Computed values

When bis(ethylcyclopentadienyl)ruthenium adsorbed on a full inhibitor layer of phenylphosphonic acid (bound by PhPO3H2 → PC6H6O3* + ½ H2; 4.5 per nm²) on pristine (100) surface of TiN (1.78 nm² of surface per supercell) is calculated with rev-vdW-DF2//r2SCAN+rVV10 (remark: not checked against measurements; its electronic state is in doubt), the non-dissociative adsorption energy (negative if bound) is -0.67 eV. When MoF6 adsorbed on monoclinic HfO2(001) after amination to coverages of 3.8 nm⁻² bridging NH2 and 3.8 nm⁻² bridging OH (1.06 nm² of surface per supercell) is calculated with ωB97M-V//r2SCAN+rVV10 (remark: not checked against measurements; includes a surface proton's move; the slab has a lower form), the non-dissociative adsorption energy (negative if bound) is -1.51 eV. We ran r2SCAN+rVV10 on bis(ethylcyclopentadienyl)ruthenium adsorbed on a full inhibitor layer of butyl(dimethylamino)dimethylsilane (bound by SiMe2(nBu)(NMe2) → SiC8H20N* + ½ H2; 1.3 per nm²) on Cu(111) (clean surface) (1.48 nm² of surface per supercell) (remark: not checked against measurements) and found that its non-dissociative adsorption energy (negative if bound) is -0.89 eV. When tricarbonyl(trimethylenemethane)ruthenium adsorbed on a full inhibitor layer of CF3C2H4SH (bound by CF3C2H4SH → C3H4SF3* + ½ H2; 5.7 per nm²), less one molecule per cell, on Ru(0001) (clean surface) (1.57 nm² of surface per supercell) is calculated with r2SCAN+rVV10 (remark: not checked against measurements; the reference layer relaxed to a lower form), the non-dissociative adsorption energy (negative if bound) is -0.70 eV. When triisobutylaluminium adsorbed on a full inhibitor layer of (dimethylamino)trimethylsilane (bound by SiMe3(NMe2) + H* → SiC3H9* + C2H7N; 0.7 per nm²) on methylated amorphous SiO2 (a model of SiOCH), with 2.8 Si-CH3 and 1.4 OH per nm² (1.45 nm² cell) is calculated with HSE06-D3(BJ)//r2SCAN+rVV10 (remark: not checked against measurements; one patch of a glass that a learned potential made; the slab may have a lower form), the non-dissociative adsorption energy (negative if bound) is -0.98 eV. We ran rev-vdW-DF2//r2SCAN+rVV10 on tricarbonyl(trimethylenemethane)ruthenium adsorbed on a full inhibitor layer of aniline (bound by aniline → C6H6N* + ½ H2; 3.5 per nm²) on W(110) with a (2×1) array of threefold-coordinated O adatoms at a coverage of 0.5 ML (1.70 nm² of surface per supercell) (remark: not checked against measurements) and found that its non-dissociative adsorption energy (negative if bound) is -0.37 eV. When bis(ethylcyclopentadienyl)ruthenium adsorbed on a full inhibitor layer of (dimethylamino)trimethylsilane (bound by SiMe3(NMe2) → SiC5H14N* + ½ H2; 1.9 per nm²) on Ir(111) (clean surface) (1.59 nm² of surface per supercell) is calculated with r2SCAN+rVV10 (remark: not checked against measurements), the non-dissociative adsorption energy (negative if bound) is -0.89 eV. We ran r2SCAN+rVV10 on tricarbonyl(trimethylenemethane)ruthenium adsorbed on a full inhibitor layer of butylphosphonic acid (bound by BuPO3H2 + OH* → PC4H10O3* + H2O; 3.4 per nm²), less one molecule per cell, on amorphous MoO3, OH coverage 4.1 nm⁻² (native MoOx model) (1.46 nm² of surface per supercell) (remark: not checked against measurements; a structure isn't fully relaxed; one patch of a glass that a learned potential made; the reference layer relaxed to a lower form) and found that its non-dissociative adsorption energy (negative if bound) is -0.61 eV. When MoCl5 adsorbed on a full inhibitor layer of (dimethylamino)dimethyl(3,3,3-trifluoropropyl)silane (bound by SiMe2(C2H4CF3)(NMe2) + H* → SiC5H10F3* + C2H7N; 1.8 per nm²) on amorphous Al2O3 with 7.2×10¹⁴ OH/cm² (1.11 nm² of surface per supercell) is calculated with HSE06-D3(BJ)//r2SCAN+rVV10 (remark: not checked against measurements; one patch of a glass that a learned potential made; the slab has a lower form), the non-dissociative adsorption energy (negative if bound) is -0.89 eV. We ran r2SCAN+rVV10 on Mo(CO)6 adsorbed on a full inhibitor layer of hexanethiol (bound by HexSH → C6H13S* + ½ H2; 5.9 per nm²), less one molecule per cell, on bare Mo(110) (1.54 nm² cell) (remark: not checked against measurements; the reference layer relaxed to a lower form) and found that its non-dissociative adsorption energy (negative if bound) is -0.51 eV. When H2 adsorbed on β-Si3N4(0001) with 6.0 OH and 6.0 NH per nm², carrying the product of O-H* + Mo(C6H6)2 → O-Mo(C6H6)(C6H6·H)* (1.50 nm² of surface per supercell) is calculated with optB88-vdW//r2SCAN+rVV10 (remark: not checked against measurements; the slab has a lower form), the non-dissociative adsorption energy (negative if bound) is -0.11 eV. We ran r2SCAN+rVV10 on MoCl5 adsorbed on a full inhibitor layer of butanethiol (bound by BuSH + NH2* → C4H9S* + NH3; 3.4 per nm²), less one molecule per cell, on Si(100)-(2×1), with one NH2 and one H on each dimer, and every NH2 on the same side of the row (1.18 nm² cell) (remark: not checked against measurements) and found that its non-dissociative adsorption energy (negative if bound) is -1.16 eV. We ran rev-vdW-DF2//r2SCAN+rVV10 on HfCl4 adsorbed on a full inhibitor layer of 3-hexyne (bound by hexyne + H* → C6H11*; 2.8 per nm²) on wz-CoO(0001) with 5.7 bridging OH nm⁻², as a model of the native oxide on cobalt (1.40 nm² of surface per supercell) (remark: not checked against measurements; this method nearly closes the oxide's gap) and found that its non-dissociative adsorption energy (negative if bound) is -0.31 eV.